GGA-PBE predicts that a (11-20)-oriented Li<sub>2</sub>NbBiO<sub>6</sub> surface [R-3] (7.9 Å film) has an electron affinity of 6.1 eV.
HSE06@PBE gives a free-standing 2D crystal of Mo<sub>2</sub>S<sub>2</sub>SeTe [Pm] (2 layers) (remark: doubtful) an electron affinity of 3.2 eV.
HSE06@PBE predicts that a free-standing 2D crystal of Sb<sub>2</sub>S<sub>3</sub> [R-3m] (2 layers) has an electron affinity of 4.9 eV.
r²SCAN predicts that a sheet of SnO has an electron affinity of 2.3 eV.
GGA-PBEsol gives a (11-20)-oriented CuPt-ordered Ga<sub>2</sub>PAs surface [R3m] (3.9 Å film) an electron affinity of 3.8 eV.
LDA predicts that a sheet of W2S3Te [Pmn21] (3 layers) (remark: doubtful) has an electron affinity of 5.9 eV.
MS2 predicts that a (110) film of CdSe (about 13 Å thick, with Te for the outermost Se) has an electron affinity of 4.3 eV.
r²SCAN predicts that a free-standing 2D crystal of Ga<sub>3</sub>Te<sub>2</sub>S has an electron affinity of 3.5 eV.